[HSE06 hybrid DFT] rhombohedral Na4LiI5 [R-3m, no. 166], ε_biax = -2% in the (11-20) plane: lattice strain perpendicular to the (11-20) planes = 1.809 %
[r2SCAN meta-GGA] hexagonal CuZnAs [P6_3mc, no. 186], ε_biax = -1.5% in the (11-20) plane: lattice strain perpendicular to the (11-20) planes = 1.107 %
[GGA-PBEsol] RbTiBr3 [P63/mmc], -2.4% biaxial strain in the (11-20) plane: lattice strain perpendicular to the (11-20) planes = 2.205 %
[r2SCAN meta-GGA] trigonal La3TiAl2O9 [P-3m1, no. 164], ε_biax = +1.5% in the (11-20) plane: lattice strain perpendicular to the (11-20) planes = -1.571 %
[HSE06 hybrid DFT] Ti3Si5C8 [P3m1], -1% biaxial strain in the (11-20) plane: lattice strain perpendicular to the (11-20) planes = 0.590 %
[r2SCAN meta-GGA] trigonal BeCd5Te6 [P3m1, no. 156], ε_biax = +1.2% in the (11-20) plane: lattice strain perpendicular to the (11-20) planes = -1.215 %
[r2SCAN meta-GGA] hexagonal Ti3GeN2 [P6_3/mmc, no. 194], ε_biax = -2.25% in the (11-20) plane: lattice strain perpendicular to the (11-20) planes = 1.763 %
[HSE06 hybrid DFT] trigonal Mg5HgS4Se2 [P3m1, no. 156], ε_biax = -1.5% in the (11-20) plane: lattice strain perpendicular to the (11-20) planes = 1.633 %
[r2SCAN meta-GGA] hexagonal Nb2AuC [P6_3/mmc, no. 194], ε_biax = +3% in the (11-20) plane: lattice strain perpendicular to the (11-20) planes = -2.567 %
[r2SCAN meta-GGA] trigonal Zr27O49 [P3m1, no. 156], ε_biax = +0.8% in the (11-20) plane: lattice strain perpendicular to the (11-20) planes = -0.772 %
[GGA-PBEsol] trigonal VTi2Si2C5 [P3m1, no. 156], ε_biax = +3% in the (11-20) plane: lattice strain perpendicular to the (11-20) planes = -1.984 %
[r2SCAN meta-GGA] hexagonal Hf3Zr3PtSb2 [P-62m, no. 189], ε_biax = +0.5% in the (11-20) plane: lattice strain perpendicular to the (11-20) planes = -0.392 %
[r2SCAN meta-GGA] trigonal TiCo2Si6 [P-3m1, no. 164], ε_biax = -2% in the (11-20) plane: lattice strain perpendicular to the (11-20) planes = 1.672 %
[r2SCAN meta-GGA] Mg2Hg6S5Se3 [P3m1], +1.2% biaxial strain in the (11-20) plane: lattice strain perpendicular to the (11-20) planes = -1.374 %
[r2SCAN meta-GGA] trigonal Zr6Ge2N [P-31m, no. 162], ε_biax = -1% in the (11-20) plane: lattice strain perpendicular to the (11-20) planes = 1.238 %
[r2SCAN meta-GGA] trigonal Ni3CuAl2 [P3m1, no. 156], ε_biax = -1.2% in the (11-20) plane: lattice strain perpendicular to the (11-20) planes = 1.102 %
[r2SCAN meta-GGA] Ta2TiSi3C6 [P3m1], +3% biaxial strain in the (11-20) plane: lattice strain perpendicular to the (11-20) planes = -1.518 %
[GGA-PBEsol] InGeP [P63mc], -3% biaxial strain in the (11-20) plane: lattice strain perpendicular to the (11-20) planes = 3.815 %
[r2SCAN meta-GGA] hexagonal Cu3Sn [P6_3/mmc, no. 194], ε_biax = +1.2% in the (11-20) plane: lattice strain perpendicular to the (11-20) planes = -1.590 %
[r²SCAN+rVV10] TiPtS2Se2 [P-3m1], -0.75% biaxial strain in the (11-20) plane: lattice strain perpendicular to the (11-20) planes = 0.310 %
[r2SCAN meta-GGA] rhombohedral InGa3Al2N6 [R3, no. 146], ε_biax = -1% in the (11-20) plane: lattice strain perpendicular to the (11-20) planes = 0.669 %
[r2SCAN meta-GGA] trigonal RuNi2Al3 [P-3m1, no. 164], ε_biax = +1.5% in the (11-20) plane: lattice strain perpendicular to the (11-20) planes = -1.150 %
[r2SCAN meta-GGA] trigonal Cd5Hg3S8 [P3m1, no. 156], ε_biax = -0.8% in the (11-20) plane: lattice strain perpendicular to the (11-20) planes = 0.947 %
[HSE06 hybrid DFT] In6WO12 [R-3], -0.75% biaxial strain in the (11-20) plane: lattice strain perpendicular to the (11-20) planes = 0.785 %